Calculated properties

| Compound | Symmetry | System | Functional | Remark | Highest zone-center phonon frequency [cm-1] |
|---|---|---|---|---|---|
| In₂NOSc₆ | #123 | - | GGA-PBEsol | without LO-TO splitting | 503 |
| Mn₈Se₅Te₃ | #8 | - | rVV10 | not the ground state; without LO-TO splitting | 268 |
| Li₂MgS₂Se₂Si | #5 | - | PET-MAD-S 1.6 (machine-learned potential) | without LO-TO splitting | 506 |
| Bi₂CN₂O₂ | #164 | - | SevenNet-l3i5 (machine-learned potential) | without LO-TO splitting | 2044 |
| Ru3CuAl4 | P2/m | - | MACE-MPA-0 (machine-learned potential) | without LO-TO splitting | 336 |
| TaNbAs2 | Imm2 | -1.2% biaxial strain in the (001) plane | GGA-PBEsol | without LO-TO splitting | 283 |
| Cd₃PbS₃Se | #160 | - | PET-OMAD-S (machine-learned potential) | without LO-TO splitting | 291 |
| NbTaTe | #99 | - | HSE06+D3(BJ) | without LO-TO splitting | 252 |
| CoInY | #12 | - | GGA-PBEsol | without LO-TO splitting | 235 |
| Hf5Au3 | P4/mmm | - | PET-OMat-S (machine-learned potential) | without LO-TO splitting | 157 |
| Al₃Co₃TaTi | #25 | - | r²SCAN | without LO-TO splitting | 403 |
| IrPt₃Sr₂Tl₄ | #115 | - | HSE | without LO-TO splitting | 158 |
| RhTa | #11 | - | PET-OMat-S (machine-learned potential) | without LO-TO splitting | 198 |
| Ta₅Ti₃ | #229 | using the Ta₅W₃ cell parameters | PET-OMat-S (machine-learned potential) | without LO-TO splitting | 210 |
| Sc4SbS3 | Pmm2 | - | GGA-PBEsol | without LO-TO splitting | 328 |
| Pb3Zn2S2Te3 | Cm | - | PET-OMAD-S (machine-learned potential) | without LO-TO splitting | 317 |
| ClF₆K | #166 | - | GGA-PBEsol | without LO-TO splitting | 618 |
| CoMo₂Ru | #123 | - | GGA-PBEsol | without LO-TO splitting | 247 |
| Cd₃PbTe₄ | #221 | - | MACE-MPA-0 (machine-learned potential) | without LO-TO splitting | 94 |
| HfPRh | #62 | - | PET-OMat-S (machine-learned potential) | without LO-TO splitting | 363 |
| Al₂BeN₄Si | #121 | - | PET-OMat-S (machine-learned potential) | without LO-TO splitting | 790 |
| Ca₂O₆ScTa | #123 | - | SevenNet-0 (machine-learned potential) | without LO-TO splitting | 809 |
| potassium uranate (K₂UO₄) | #139 | ε_biax = +2% in the (100) plane | GGA-PBEsol | without LO-TO splitting | 675 |
| Al₂Cs₂SSe₃ | #6 | - | GGA-PBEsol | without LO-TO splitting | 472 |